Calculated properties

With DD-PBE0 on HSE06 geometries, we obtain for a substitutional Mo impurity at the Al site (MoAl) in wurtzite aluminium nitride (charge +2, spin 1/2, about Cs symmetry, nucleus: Al with 4 N at 1.87 to 1.96 Å, 3.2 Å from the atom with the most spin, mean of 2 alike) (remark: the isotropic part lacks core polarization) a ²⁷Al Fermi contact coupling A_iso of 14.7 MHz and a ²⁷Al anisotropic hyperfine constant b (A∥ = a + 2b) of 2.01 MHz. With HSE06, we obtain for the Cl-Sc pair (ClC–ScSi) in 4H-carborundum (most stable configuration of each charge state) (remark: not checked against measurements) a ΔE_f (q = +2, E_F = E_VBM) at a hydrostatic volume change ΔV/V_0 = -1.5% of 402 meV, a ΔE_f (q = +2, E_F = E_VBM) at a hydrostatic volume change ΔV/V_0 = +1.5% of -395 meV, a ΔE_form (-2% biaxial strain, (001) plane, q = +2, E_F at VBM) of 1470 meV, a ΔE_form (+2% biaxial strain, (001) plane, q = +2, E_F at VBM) of -1092 meV, a change in defect formation energy at -1% strain under uniaxial stress along [100] for charge state +2, most favorable orientation, Fermi level at the VBM of 385 meV and a change in defect formation energy at +1% strain under uniaxial stress along [100] for charge state +2, most favorable orientation, Fermi level at the VBM of -189 meV. With HSE06 on r2SCAN geometries, we obtain for Si-doped BP (F-43m, 6.7×10²⁰ cm⁻³, 1.56% of B sites substituted) (periodic dopants in the neutral charge state, lattice vectors of the r2SCAN-relaxed undoped host, spin-orbit effects omitted) (remark: not checked against measurements) a ΔE_VBM (doped minus undoped, host cores aligned) of -0.025 eV, a valence-band-edge spectral weight after doping of 100 %, a Si-projected weight of the valence-band edge of 0.5 %, a CBM shift upon doping, with host-core alignment of -0.091 eV, a spectral weight P_Km(k) of the conduction band edge state of 98 % and a percentage contribution of silicon to the conduction band minimum (CBM) of 2.2 %. Calculations on the short-circuited Ru(0001)/Pca2_1-Hf0.5Zr0.5O2(111)/Ru(0001) heterostructure (6 cation planes thick, ordered alloy, hcp Ru strained to fit the film, abrupt single-domain model, polarization counted from cubic fluorite, with V in place of all the outermost cations and 1/2 O added for each outermost cation at its top interface, at the top electrode) with PBEsol on r2SCAN+rVV10 geometries (remark: the same calculation in r2SCAN+rVV10 missed its lab check; sensitive to spin; includes any change in the interface's bonding) yield a Φ_n(P away from electrode) − Φ_n(P toward electrode) of -0.54 eV. With DD-PBE0 on HSE06 geometries, we obtain for the F-N pair (FO–NO) in hexagonal lanthanum(III) oxide (charge -1, spin 1/2, on the O site with 6 La at a mean 2.73 Å and the O site with 4 La at a mean 2.39 Å, about Cs symmetry, nucleus: N with 4 La at 2.30 to 2.40 Å, part of the defect, 4.63 Å from the atom with the most spin) (remark: this charge is never the stable one; the defect's images may have set the spin's place) a ¹⁴N Fermi contact hyperfine constant of 0.62 MHz, an axial part b of the ¹⁴N hyperfine interaction (A∥ = a_iso + 2b) of 1.74 MHz, a ¹⁴N nuclear quadrupole coupling constant of 0.93 MHz and a Voronoi spin population of the atom of 0.060 electrons. Calculations on a single Cr adatom at an A step (with a square microfacet) of Co(0001) with r2SCAN+rVV10 (remark: this method missed its lab check on barriers; functionals disagree on its spin) yield an upper-terrace diffusion barrier (hopping) of 0.093 eV, a migration barrier along the step bottom, by hopping of 0.201 eV, a hopping barrier for interlayer transport down the step, measured from the upper-edge site of 0.502 eV, an E_ES (hopping), descent saddle relative to terrace saddle of 0.531 eV, a step-descent barrier by exchange, from the upper step edge of 0.388 eV and an Ehrlich–Schwöbel barrier via atomic exchange (saddle-point energy at the step minus that on the terrace) of 0.417 eV. With RPBE//rev-vdW-DF2, we obtain for the reaction Ru(Me-amd)* → Ru(CH3NC(CH3)NCH2)* + H* on Al/Ru-terminated RuAl(110) (Me-amd: N,N'-dimethylacetamidinate) (remark: this method puts whole depositions too far uphill) a reaction energy for separately adsorbed reactants and products of 0.19 eV. With r2SCAN+rVV10 on rescaled r2SCAN geometries, we obtain for the O interstitial (O(i)) in moly disilicide (I4/mmm) (O absorbed from O2 gas into its preferred site, coordinated to 2 Si and 2 Mo) (remark: not checked against measurements) an E_sol (no ZPE) of 1.08 eV and an E_sol incl. r2SCAN ZPE of 1.13 eV. With TASK, we obtain for V_As near the HfO2/GaAs(001) interface (Ga-terminated GaAs) (interface 1, upper (001) surface of GaAs, cation-terminated, adjoining HfO2: site 1.8 Å within GaAs, bonded to 4 Ga) (remark: one site in one model; one charge is only metastable; the defect moves or rebonds away from this site; includes a wider rearrangement of the stack; not converged with the cell's size; the same calculation in HSE06 missed its lab check) a defect transition level (-2/-3) above E_V of GaAs of -0.10 eV. Calculations on an extra Ga atom in amorphous Ta4N (relaxed from the largest voids, mean over sites) with RPBE on r2SCAN geometries (remark: not checked against measurements; a learned potential made the glass) yield a solution energy relative to bulk Ga of -0.49 eV. With harmonic transition-state theory on r2SCAN+rVV10//rev-vdW-DF2, we obtain for the reaction NiCl2* + Al* → AlCl* + NiCl* on Al/Ni-terminated NiAl(110) precovered with 12.8 Al per nm² (periodic surface cell of 0.94 square nanometres) (remark: the same calculation in rev-vdW-DF2 missed its lab check on clean surfaces' barriers; it may split as it lands; the surface itself rearranges; the barrier may be too low, as DFT didn't follow the whole path; a lower minimum lies just before the saddle; DFT didn't follow the whole path; may be too fast, as any rise to the separated fragments isn't counted) a log10 of the forward rate constant in s⁻¹ at 200 °C, per site at unit coverages of 13.0, a log10 of the forward rate constant in s⁻¹ at 300 °C, per site at unit coverages of 13.1 and a log10 of the forward rate constant in s⁻¹ at 400 °C, per site at unit coverages of 13.1. Calculations on an O atom (bonded to 2 In and 1 Ga; 3.92 Å from the defect) at an O vacancy (charge +2; the missing O was bonded to 1 In and 2 Ga; nearest metals Ga at 1.9 Å, Ga at 2.1 Å, In at 2.4 Å, In at 3.4 Å and In at 3.6 Å) in amorphous In-Ga-O with In:Ga = 1:1 with LAK on r2SCAN geometries (remark: such values missed their lab check; a learned potential made the glass) yield a ¹⁷O quadrupole coupling C_Q (eQV_zz/h) of 5.15 MHz. Calculations on the gas-phase oxidative addition MoCl4 + GeH4 → MoH(GeH3)Cl4 with transition-state theory with Eckart tunneling on CCSD(T)//ωB97X-D3(BJ) (remark: the same calculation in ωB97M-V missed its lab check on rates; part of the path wasn't followed, so the barrier may be higher; needs a change of spin, so may be far slower; may be far slower at low pressure; a path in another spin may be far faster; its basis overbinds saddles with such heavy atoms, so the barrier is probably too low) yield a log10 of the high-pressure rate constant k_∞ (cm³ molecule⁻¹ s⁻¹) on the singlet potential energy surface at T = 100 °C of -29.4, a log10 of the high-pressure rate constant k_∞ (cm³ molecule⁻¹ s⁻¹) on the singlet potential energy surface at T = 200 °C of -26.0, a log10 of the high-pressure rate constant k_∞ (cm³ molecule⁻¹ s⁻¹) on the singlet potential energy surface at T = 300 °C of -23.8 and a log10 of the high-pressure rate constant k_∞ (cm³ molecule⁻¹ s⁻¹) on the singlet potential energy surface at T = 400 °C of -22.2. With CCSD(T)//ωB97X-D3(BJ), we obtain for the removal of O2CH from gaseous SnCl3(O2CH) to leave SnCl3 (remark: not checked against measurements) a dissociation energy at 0 K of 3.84 eV. With LDA on r2SCAN+rVV10 geometries, we obtain for a shorted MIM capacitor with a wurtzite AlN(0001) dielectric and V(111) electrodes (MFM stack with abrupt interfaces, single-domain FE of 8 cation layers, BCC vanadium strained to the FE lattice) (remark: not checked against measurements; an electrode reconstructed) an internal electric field along the film normal (positive along the polarization) of -1.7 MV/cm. With r2SCAN on HSE06 geometries, we obtain for In on Ga's site next to Zn on Ga's site in wurtzite GaN (P63mc) (charge 0, spin 1/2, about Cs symmetry, nucleus: Ga with 4 N at 1.93 to 1.96 Å, 1.95 Å from the atom with the most spin, mean of 2 alike) (remark: the isotropic part lacks core polarization; in a test radical the isotropic part was over 25% off the all-electron value) an isotropic hyperfine parameter a(⁶⁹Ga) of -63.4 MHz and a dipolar hyperfine coupling T(⁶⁹Ga) (A∥ = A_iso + 2T) of 1.56 MHz. With r2SCAN with HSE06 band edges, we obtain for a substitutional Ir impurity at the Ga site (IrGa) in ordered Ga0.75Al0.25P (P-43m) (atomically ordered alloy) (remark: a charge may not be stable) a most positive stable charge state of 2 e and a lowest stable defect charge state of -2 e. With HSE06 on r2SCAN geometries, we obtain for an O atom (bonded to 3 In and 1 Ga; 3.04 Å from the defect) at interstitial H (charge -1; as H on metal; nearest metals In at 1.8 Å, In at 2.0 Å, In at 3.0 Å, In at 3.4 Å and Ga at 3.5 Å) in amorphous In-Ga-O with In:Ga = 2:1 (remark: such values missed their lab check; a learned potential made the glass; usually not the lowest form at this charge; includes a lasting rearrangement of the glass; the sign means little, as η is near 1) a ¹⁷O quadrupole coupling C_Q (eQV_zz/h) of 1.64 MHz. With optB88-vdW on rev-vdW-DF2 geometries, we obtain for an ordered monolayer of C6H6O (R-OH → RO* + H*, R = phenyl, H* on a surface anion) on clean RuO2(110) surface (grafting density 5.1 molecules/nm², 2 per simulation cell) (remark: this kind of calculation missed its lab check; r2SCAN+rVV10's magnetism here may be an artefact; such changes were mostly too negative; noisy by about 0.05 eV; without spin, though the layer may be magnetic) a work function shift ΔΦ on coating of -2.06 eV. Calculations on an O atom (bonded to 3 Ga; 3.64 Å from the defect) (the higher in coupling of 2 such) at an O vacancy holding two H (charge +2; as one H on metal and a hydroxyl; the missing O was bonded to 3 Ga; nearest metals Ga at 1.9 Å, Ga at 2.3 Å, Ga at 2.5 Å, Ga at 2.7 Å and Ga at 2.9 Å) in am-Ga2O3 with r²SCAN (remark: such values missed their lab check; a learned potential made the glass) yield a ¹⁷O quadrupole coupling C_Q (eQV_zz/h) of 5.62 MHz and an asymmetry parameter η of the electric field gradient tensor of 0.66. Calculations on adsorbed HCOO on Mo(321) with preadsorbed N(CH3)2 at 3.6 per nm² (periodic surface cell of 1.11 square nanometres) with RPBE//rev-vdW-DF2 (remark: the same calculation in rev-vdW-DF2 missed its lab check on clean surfaces) yield a formation energy w.r.t. H2O(g) + CH4(g) + H2(g) of 1.31 eV and an adsorption energy difference from the bare surface (positive if weaker) of 1.03 eV. Calculations on the second TS for breaking the Si-Si bond of Si(OH)3-SiH(SiH3)2 (model cluster for silicon) by OH⁻ in water (3 further explicit waters, etchant at 1 mol/L, associative path; at this point: Si-Si breaks) with ωB97M-V/SMD//B3LYP-D4 yield a Si-Si Wiberg bond order (bond to the leaving group) of 0.49, an intrinsic atomic orbital (IAO) charge on the Si center of 1.73 e and an intrinsic atomic orbital (IAO) charge of the departing silicon of -0.29 e. Calculations on the reactant complex of the gas-phase ligand exchange PtH2(MeCp)(CH3) + AlH3 → PtH3(MeCp) + AlH2(CH3) (2S+1 = 1) with PBE0-D3(BJ)//ωB97X-D3(BJ) (remark: not checked against measurements) yield an enthalpy relative to the separated reactants at 298 K of -64.2 kJ/mol. Calculations on polar orthorhombic (Pca21) Hf0.5Zr0.5O2 with La on 6.25% of the cation sites and W on 3.12% of the cation sites (stress-free, one quasi-random Zr15Hf14La2WO64 cell, single domain, axis 1 the long one and 3 along the polarization as counted from fluorite) with GGA-PBEsol (remark: not checked against measurements) yield an e33 of -1.62 C m⁻², an e31 of -1.97 C m⁻², an e32 of -1.62 C m⁻², an e15 of -0.28 C m⁻² and an e24 of 0.69 C m⁻². With r2SCAN-D4/SMD//B3LYP-D4, we obtain for Si–O bond cleavage in Si(OH)2F-OSi(OH)3 (a cluster model of SiO2) by HF in aqueous solution (associative pathway, 6 additional explicit waters, etchant concentration 1 mol/L) (remark: this method missed its lab check) a ΔG of the product complex vs. separated reactants (25 °C) of 3.2 kJ/mol. With G0W0@ωB97X-D3(BJ)//ωB97X-D3(BJ), we obtain for gaseous FeCpCl(CO) (name: carbonylchloro(cyclopentadienyl)iron) (remark: not checked against measurements; a ground state's spin is unsure) a binding energy of the occupied level numbered 7 from the HOMO, degenerate sets counted once of 10.0 eV, a binding energy of the occupied level numbered 8 from the HOMO, degenerate sets counted once of 10.0 eV, a binding energy of the occupied level numbered 9 from the HOMO, degenerate sets counted once of 10.2 eV, a binding energy of the occupied level numbered 10 from the HOMO, degenerate sets counted once of 10.3 eV, a binding energy of the occupied level numbered 11 from the HOMO, degenerate sets counted once of 10.3 eV and a binding energy of the occupied level numbered 12 from the HOMO, degenerate sets counted once of 10.4 eV. Calculations on the Si-Y pair (SiZr–YZr) in monoclinic zirconium oxide (charge 0, spin 1/2, about C1 symmetry, nucleus: Si with 4 O at 1.63 to 1.69 Å, part of the defect, 3.23 Å from the atom with the most spin) with r2SCAN on HSE06 geometries (remark: a lower, rearranged state exists; the isotropic part lacks core polarization) yield an isotropic HFCC of ²⁹Si of 0.80 MHz and an anisotropic ²⁹Si hyperfine constant b (A∥ = a + 2b) of -0.25 MHz. Calculations on N on O's site in anatase TiO2 (I41/amd) (net spin 1 μB at charge +2 and 0 μB at charge +1, in a metastable form at charge +2) with r²SCAN (remark: one charge is never the lowest (negative U); the host also self-traps holes; such energies were too low in their lab check) yield an E_em for hole capture at q = +1 (vertical, if radiative) of 0.46 eV. With HSE06, we obtain for the F-H pair (F(O)–H(i)) in ordered Hf0.5Zr0.5O2 (Pc) (on the O sublattice with 1 Hf and 2 Zr neighbours, average bond length 2.11 Å, total magnetization 1 μB for q = +1 and 0 μB for q = 0, in a metastable structure at q = 0) (remark: one charge is never the lowest (negative U)) a configuration coordinate displacement ΔQ for the +1/0 transition of 4.59 amu^½ Å and a ΔR_max between charge states +1 and 0 of 0.47 Å. Calculations on HCOOH* dissociation to HCOO* + H* on PF3/Ru(0001) with 2.9 PF3 species/nm² (periodic surface cell of 1.02 square nanometres) with harmonic transition-state theory on rev-vdW-DF2 (remark: this method missed its lab check on clean surfaces' barriers) yield a 200 °C forward rate constant, log10(k/s⁻¹) of 11.1, a 300 °C forward rate constant, log10(k/s⁻¹) of 11.5, a 400 °C forward rate constant, log10(k/s⁻¹) of 11.8 and a log10 of the reverse rate coefficient in s⁻¹ per surface site at 300 °C, for unit coverages of the reacting species of 2.6. Calculations on the Ga-O pair (GaAs–OAs) in zinc blende gallium monoarsenide (charge 0, spin 1/2, about C1 symmetry, nucleus: As with 4 Ga at 2.44 to 2.60 Å, 3.8 Å from the atom with the most spin) with PBEsol on HSE06 geometries (remark: the isotropic part lacks core polarization; in a test radical the isotropic part was over 25% off the all-electron value) yield an isotropic part of the ⁷⁵As hyperfine interaction of 35.7 MHz and an axial component T of the As-75 hyperfine tensor (A∥ = a_iso + 2T) of 7.98 MHz. With r²SCAN, we obtain for a Zn atom (bonded to 4 O; 3.67 Å from the defect) at an O vacancy (charge +2; the missing O was bonded to 2 Ga and 1 Zn; nearest metals Ga at 1.9 Å, Zn at 2.6 Å, Ga at 2.6 Å, Ga at 3.3 Å and Zn at 3.4 Å) in non-crystalline In–Ga–Zn oxide with [In]:[Ga]:[Zn] = 1:3:2 (remark: such values missed their lab check; a learned potential made the glass) a zinc-67 quadrupolar coupling C_Q of -17.8 MHz and an asymmetry parameter η of the electric field gradient tensor of 0.88.